Compound & Space group & Case & Theory & Remark & Result \\
\hline
CaY₂O₂(100) surface & No. 139 & 7.8 Å thin film & r2SCAN & - & work function Φ 2.7 eV \\
Pt₁₀NiPd & No. 8 & - & LDA & - & DOS near EF (about ±0.4 eV) 1.663 states/eV per atom; spin polarisation of the electronic states near the Fermi level -9.44 %; maximum atom-resolved spin moment 0.652 Bohr magnetons \\
Ti₃Ta₃C₄Si₂ & No. 164 & neutral point defect Va_Ta (6-fold site), vs. pure elements, 48 atoms/cell & HSE06 & doubtful: it includes the strain energy of another functional's geometry & ΔEf 6.1 eV \\
CrPd14Te & P4/mmm & neutral Pd vacancy (site 2 of 5), 32-atom cell & PBEsol & doubtful & total spin moment per cell 5.655 Bohr magnetons \\
TlCuS & P4/nmm & sheet, 1 layer & r2SCAN+rVV10 & - & EA 2.5 eV \\
CdHg₃ZnS₅ & No. 8 & point defect Ag_Hg (site 3 of 3), 1 of 9 replaced & vdW-DF2 & doubtful: it includes the strain energy of another functional's geometry & ΔE_sub 0.2 eV \\
Zr₃Ti₂Pt₃ & No. 193 & neutral point defect Va_Ti, vs. pure elements, 32 atoms/cell & PET-MAD-S 1.6 (machine-learned potential) & - & ΔEf 2.1 eV \\
PtCu3 & Pm-3m & Be substituting for Pt, 1 in 8 & HSE06 & doubtful & DOS near EF (about ±0.4 eV) 0.197 states/eV per atom \\